{"compound": "an O vacancy with added 2 H near the interface of amorphous La2O3 on amorphous HfO2", "system": "0.5 Å into the amorphous HfO2 from interface 1", "method": "DFT-r2SCAN", "remark": "one site in one model; not checked against measurements", "binding energy (positive if bound) relative to 2 free H atoms (charge 0 before and after) [eV]": 6.79, "binding energy (positive if bound) relative to 2 free H atoms (charge -1 before and after) [eV]": 6.63, "binding energy (positive if bound) relative to 2 free H atoms (charge -2 before and after) [eV]": 6.86, "binding energy (positive if bound) relative to 2 free H atoms (Fermi level at the CBM of amorphous La2O3) [eV]": 6.85}
{"compound": "O vacancy decorated with 2 H near the interface of amorphous HfO2 on amorphous SiO2 (model no. 2)", "system": "0.3 Å from interface 1 on the amorphous HfO2 side", "method": "HISS", "remark": "one site in one model; a lower structure may be missing; the passivant doesn't stay bonded at the defect; includes a wider rearrangement of the stack; an unsure charge correction; not checked against measurements", "binding energy (positive if bound) relative to 2 free H atoms (Fermi level at the VBM of amorphous HfO2) [eV]": 11.33, "binding energy (positive if bound) relative to 2 free H atoms (Fermi level at mid-gap of amorphous HfO2) [eV]": 4.97}
{"compound": "an O vacancy with added 2 H near the interface of SiO2 on the polar faces of GaN", "system": "1.4 Å into the amorphous SiO2 from interface 2, the N face, (000-1), of GaN against SiO2", "method": "DFT-HSE06", "remark": "one site in one model; includes a wider rearrangement of the stack; the passivant doesn't stay bonded at the defect; a nearby site is lower; a lower state of another sort isn't counted; not checked against measurements", "binding energy (positive if bound) relative to 2 free H atoms (Fermi level at the VBM of GaN) [eV]": 6.72}
{"compound": "V_O + 2H defect close to the interface of SiO2 on the polar faces of Al0.25Ga0.75N", "system": "d = 1.0 Å into a-SiO2 from the metal-polar (0001) Al0.25Ga0.75N interface (#1)", "method": "HISS", "remark": "one site in one model; includes a wider rearrangement of the stack; the passivant doesn't stay bonded at the defect; not checked against measurements", "binding energy (positive if bound) relative to 2 free H atoms (Fermi level at the VBM of Al0.25Ga0.75N) [eV]": 9.17}
{"compound": "V_N + 2H defect close to the interface of Si3N4 on the polar faces of GaN", "system": "depth 1.4 Å in a-Si3N4 from interface 2 with the N face (000-1) of GaN", "method": "HISS", "remark": "one site in one model; the passivant doesn't stay bonded at the defect; not checked against measurements", "binding energy (positive if bound) relative to 2 free H atoms (Fermi level at the VBM of GaN) [eV]": 10.23}
{"compound": "V_O with 2 added H near the a-ZrO2/a-SiO2 interface", "system": "0.3 Å from interface 1 on the amorphous ZrO2 side", "method": "DFT-r2SCAN", "remark": "one site in one model; not checked against measurements", "binding energy (positive if bound) relative to 2 free H atoms (charge +1 before and after) [eV]": 4.67, "binding energy (positive if bound) relative to 2 free H atoms (charge 0 before and after) [eV]": 5.37, "binding energy (positive if bound) relative to 2 free H atoms (charge -1 before and after) [eV]": 5.45, "binding energy (positive if bound) relative to 2 free H atoms (charge -2 before and after) [eV]": 5.80, "binding energy (positive if bound) relative to 2 free H atoms (Fermi level at the CBM of amorphous ZrO2) [eV]": 5.80}
{"compound": "O vacancy with 2 H atoms added near the interface between Si4O5N2 and Si(001)", "system": "0.6 Å from interface 1 on the amorphous Si4O5N2 side", "method": "DFT-HSE06", "remark": "one site in one model; not checked against measurements", "binding energy (positive if bound) relative to 2 free H atoms (charge +2 before and after) [eV]": 4.74, "binding energy (positive if bound) relative to 2 free H atoms (charge +1 before and after) [eV]": 4.91, "binding energy (positive if bound) relative to 2 free H atoms (charge 0 before and after) [eV]": 6.30, "binding energy (positive if bound) relative to 2 free H atoms (Fermi level at the VBM of Si) [eV]": 6.30, "binding energy (positive if bound) relative to 2 free H atoms (Fermi level at mid-gap of Si) [eV]": 6.30, "binding energy (positive if bound) relative to 2 free H atoms (Fermi level at the CBM of Si) [eV]": 6.30}
{"compound": "an O vacancy with added 2 H near the interface of SiO2 on 4H-SiC(11-20)", "system": "0.6 Å into the amorphous SiO2 from interface 1", "method": "DFT-HSE06", "remark": "one site in one model; a nearby site is lower; a lower state of another sort isn't counted; not checked against measurements", "binding energy (positive if bound) relative to 2 free H atoms (charge +2 before and after) [eV]": 6.31}
{"compound": "V_O with 2 added H near the a-Al2O3/a-SiO2 interface", "system": "0.5 Å from interface 1 on the amorphous SiO2 side", "method": "DFT-r2SCAN", "remark": "one site in one model; not checked against measurements", "binding energy (positive if bound) relative to 2 free H atoms (charge 0 before and after) [eV]": 5.16, "binding energy (positive if bound) relative to 2 free H atoms (Fermi level at mid-gap of amorphous Al2O3) [eV]": 5.16, "binding energy (positive if bound) relative to 2 free H atoms (Fermi level at the CBM of amorphous Al2O3) [eV]": 5.52}
{"compound": "an S vacancy with added 2 H near the interface of amorphous Al2O3 on monolayer MoS2", "system": "1.5 Å into the monolayer MoS2 from interface 1", "method": "HISS", "remark": "one site in one model; a broken-symmetry spin state; not checked against measurements", "binding energy (positive if bound) relative to 2 free H atoms (charge -1 before and after) [eV]": 5.42}
{"compound": "Ga vacancy with added 2 H near the interface of Si3N4 on the polar faces of Al0.25Ga0.75N", "system": "Al0.25Ga0.75N side of interface 1 with Si3N4 (Al0.25Ga0.75N(0001), metal polarity), distance 3.2 Å", "method": "DFT-HSE06", "remark": "one site in one model; the defect moves or rebonds away from this site; not checked against measurements", "binding energy (positive if bound) relative to 2 free H atoms (Fermi level at the VBM of Al0.25Ga0.75N) [eV]": 7.34}